Computed values

A nanosheet of tin monosulfide (in-plane strain: +0.75%, biaxial) was studied in DFT-PBEsol, where its mean NN distance equals 2.556 Å, its height difference Δz between the highest and lowest atoms equals 2.809 Å, its min. S–1NN distance equals 2.556 Å and its longest S–X distance (X = first-shell neighbor) equals 3.053 Å.

tetragonal Pb₃TiO₅ (I4/mcm) (lattice parameters set to Ba₃TiO₅ values) was studied in DFT-PBEsol, where its mean NN distance equals 2.154 Å and its mean distance between the Pb site and its first-shell neighbors equals 2.920 Å.

Pt6Si5 (P21/m) (-3% uniaxial strain along [010], other dimensions held) was studied in DFT-r2SCAN, where its mean NN distance equals 2.383 Å, its min. Pt–1NN distance equals 2.322 Å and its longest Pt–X distance (X = first-shell neighbor) equals 2.971 Å.

cubic Ti₄Co₇Ge₆ (Im-3m) (lattice parameters set to Zr₄Co₇Ge₆ values) was studied in DFT-PBE, where its mean NN distance equals 2.530 Å and its average distance from the Ti site to its 12 nearest neighbors equals 2.810 Å.

monoclinic MgZn₃S₂Se₂ (Pm) ([001]–[100] shear strain: +1.2%) was studied in DFT-PBE, where its mean NN distance equals 2.412 Å, its min. Mg–1NN distance equals 2.444 Å and its longest Mg–X distance (X = first-shell neighbor) equals 2.535 Å.

Within DFT-r2SCAN, tetragonal SnSi₇ (P-4m2) (lattice parameters set to GeSi₇ values) is found to have a mean NN distance of 2.345 Å and an average distance from the Sn site to its 4 nearest neighbors of 2.493 Å.

monoclinic PbCdSe₂ (Cm) (lattice parameters set to PbZnSe₂ values) was studied in r2SCAN+rVV10, where its mean NN distance equals 2.688 Å and its average distance from the Cd site to its 3 nearest neighbors equals 2.643 Å.

In7P4As3 (Cm) (+2.4% biaxial strain in the (001) plane, other dimensions held) was studied in DFT-PBEsol, where its mean NN distance equals 2.595 Å, its min. P–1NN distance equals 2.575 Å and its longest P–X distance (X = first-shell neighbor) equals 2.607 Å.

Within DFT-PBE, orthorhombic LiZrNbAg (Pmm2) (lattice parameters set to LiZrNbCu values) is found to have a mean NN distance of 2.629 Å and an average distance from the Ag site to its 11 nearest neighbors of 2.830 Å.

orthorhombic Sn₈S₇Se (Fmm2) (lattice parameters set to Pb₈S₇Se values) was studied in rev-vdW-DF2, where its mean NN distance equals 2.616 Å and its average distance from the Sn site to its 5 nearest neighbors equals 2.928 Å.

Within DFT-PBE, tetragonal FePd₆Au (P4/mmm) (+1.5% biaxial strain in (110), no Poisson relaxation) is found to have a mean NN distance of 2.756 Å, a min. Pd–1NN distance of 2.744 Å and a longest Pd–X distance (X = first-shell neighbor) of 2.886 Å.

CoNi3Si8 (P4/mmm) (+2% biaxial strain in the (001) plane, other dimensions held) was studied in DFT-PBE, where its mean NN distance equals 2.360 Å, its min. Co–1NN distance equals 2.356 Å and its longest Co–X distance (X = first-shell neighbor) equals 2.356 Å.